First-principles data

gaseous SnHCl3 by PBE0-D3(BJ) => dipole moment of the molecule, μ 2.01 D, E(HOMO) -9.43 eV, computed E_gap (HOMO-LUMO) 7.14 eV, vibrational zero-point energy 27.5 kJ mol⁻¹, S°_298 344 J/(mol K), harmonic IR peak position of the most intense band 391 cm-1
gaseous ScCl2(NEtMe) by PBE0-D3(BJ) => dipole moment of the molecule, μ 3.48 D, E(HOMO) -6.96 eV, computed E_gap (HOMO-LUMO) 4.75 eV, vibrational zero-point energy 295.1 kJ mol⁻¹, S°_298 438 J/(mol K), harmonic IR peak position of the most intense band 464 cm-1
an isolated pair of neutral B and Zn atoms, lowest electronic state found, positive if the Zn end is positive by scalar-relativistic r2SCAN => dipole moment μ at an interatomic distance of 0.35 Å -1.43 D, dipole moment μ at an interatomic distance of 0.4 Å -1.79 D, dipole moment μ at an interatomic distance of 0.45 Å -1.95 D, dipole moment μ at an interatomic distance of 0.5 Å -1.24 D, dipole moment μ at an interatomic distance of 0.6 Å 0.22 D, dipole moment μ at an interatomic distance of 0.7 Å 0.36 D
gaseous PFCl2, name: dichlorofluorophosphine by ωB97M-V without VV10//ωB97X-D3(BJ) => permanent dipole moment (PDM) 0.79 D, static electronic polarizability (αxx + αyy + αzz)/3 8.17 Å3
gaseous Ti(C5Me5)(OMe), name: methoxo(pentamethylcyclopentadienyl)titanium by ωB97M-V without VV10//ωB97X-D3(BJ) => permanent dipole moment (PDM) 1.06 D
gaseous Mg(C6H13N)(C5H5)2 (C6H13N has SMILES NC1CCCCC1), from the crystal with space group P21/c, 8 formula units per primitive cell by rev-vdW-DF2 => magnitude of the molecular dipole 4.87 D, average Mg–C bond length 2.675 Å, average Mg–N bond length 2.132 Å
gaseous AlMe(hfac), name: (hexafluoroacetylacetonato)(methyl)aluminium by ωB97M-V without VV10//ωB97X-D3(BJ) => permanent dipole moment (PDM) 4.20 D
gaseous [Mg(SiMe3)2]2 by PBE0-D3(BJ) => dipole moment of the molecule, μ 0.62 D, E(HOMO) -5.58 eV, computed E_gap (HOMO-LUMO) 3.77 eV, vibrational zero-point energy 1167.7 kJ mol⁻¹, S°_298 916 J/(mol K), harmonic IR peak position of the most intense band 852 cm-1
gaseous MoO2(SiHCl2)Cl by ωB97X-D3(BJ) (remark: a species has a lower, rearranged form) => electric dipole magnitude 0.71 D
pair of neutral K and Cu atoms in vacuum, lowest electronic state found, positive if the Cu end is positive by scalar-relativistic r2SCAN => dipole moment μ at an interatomic distance of 1.8 Å -6.15 D, dipole moment μ at an interatomic distance of 2 Å -6.41 D, dipole moment μ at an interatomic distance of 2.2 Å -6.75 D
pair of neutral Na and V atoms in vacuum, lowest electronic state found, positive if the V end is positive by scalar-relativistic r2SCAN => dipole moment μ at an interatomic distance of 1 Å -1.25 D, dipole moment μ at an interatomic distance of 1.1 Å -1.09 D, dipole moment μ at an interatomic distance of 1.2 Å -0.70 D, dipole moment μ at an interatomic distance of 1.3 Å -0.48 D, dipole moment μ at an interatomic distance of 1.4 Å -0.41 D, dipole moment μ at an interatomic distance of 1.5 Å -0.44 D
gaseous PO(OMe), name: methoxooxophosphorus by ωB97M-V without VV10//ωB97X-D3(BJ) => permanent dipole moment (PDM) 2.34 D
gaseous [Mg(NHtBu)2]2 by PBE0-D3(BJ) => dipole moment of the molecule, μ 1.20 D, E(HOMO) -5.29 eV, computed E_gap (HOMO-LUMO) 4.70 eV, vibrational zero-point energy 1448.5 kJ mol⁻¹, S°_298 800 J/(mol K), harmonic IR peak position of the most intense band 3117 cm-1
gaseous AlH(OMe)2, name: hydridodimethoxoaluminium by ωB97M-V without VV10//ωB97X-D3(BJ) => permanent dipole moment (PDM) 1.06 D
gaseous AlF3(NH3) by PBE0-D3(BJ) => dipole moment of the molecule, μ 6.26 D, E(HOMO) -10.42 eV, computed E_gap (HOMO-LUMO) 9.27 eV, vibrational zero-point energy 123.6 kJ mol⁻¹, S°_298 336 J/(mol K), harmonic IR peak position of the most intense band 886 cm-1
gaseous MgCp(OtBu) by PBE0-D3(BJ) => dipole moment of the molecule, μ 1.30 D, E(HOMO) -6.74 eV, computed E_gap (HOMO-LUMO) 6.17 eV, vibrational zero-point energy 548.4 kJ mol⁻¹, S°_298 446 J/(mol K), harmonic IR peak position of the most intense band 1282 cm-1